Simulation summary

compound & space group & method & remark & total magnetic moment per atom [Bohr magnetons per atom] \\
\hline
TlBiS2 & R-3m & PBE & - & 0.0 \\
Zr$_9$O & C2/m & r2SCAN & - & 0.0 \\
RbLiMn2P2 & P-3m1 & r2SCAN+rVV10 & - & 0.0 \\
CoNiAc$_2$O$_6$ & Fm$\bar{3}$m & r2SCAN+U & - & 0.3 \\
FeLiCl$_4$ & Pmn2$_1$ & PBE & - & 0.0 \\
Cs2KP & F-43m & r2SCAN+rVV10 & - & 0.0 \\
ordered W$_{0.5}$Mo$_{0.5}$Se$_2$ & Pmma & r2SCAN+rVV10 & - & 0.0 \\
RhNiAs & P4/nmm & r2SCAN & - & 0.0 \\
Na2PuF6 & Immm & r2SCAN & the magnetic order is undecided & 0.4 \\
Be$_2$Ir & P$\bar{6}$2m & PBE & - & 0.0 \\
Cr$_2$O$_7$As & P$\bar{1}$ & r2SCAN+U & - & 0.0 \\
ZnLi$_2$O$_2$ & P3$_2$21 & r2SCAN & - & 0.0 \\
BaZr6S8 & R-3 & PBE & - & 0.0 \\
HgGd$_2$O$_4$ & C2/m & r2SCAN & - & 0.0 \\
ScPt$_2$KS$_6$ & C2/m & r2SCAN & - & 0.0 \\
AlLi$_2$Ge & Fm$\bar{3}$m & r2SCAN & - & 0.0 \\
Ta$_3$Si$_5$P & C2 & r2SCAN & - & 0.0 \\
SnOsHfMg & F$\bar{4}$3m & r2SCAN & - & 0.0 \\
PrKS$_2$ & R$\bar{3}$m & HSEsol & 4f moments left out & 0.0 \\
BeFeMgH$_6$ & R3 & r2SCAN & - & 0.0 \\
Co$_3$VB$_6$ & Amm2 & r2SCAN & - & 0.0 \\
BeP$_2$O$_4$F$_4$ & I$\bar{4}$ & r2SCAN+rVV10 & - & 0.0 \\
Sr$_2$GeP$_4$ & Fdd2 & r2SCAN & - & 0.0 \\
Bi$_5$Y$_3$Se$_{12}$ & Cm & r2SCAN+rVV10 & - & 0.0 \\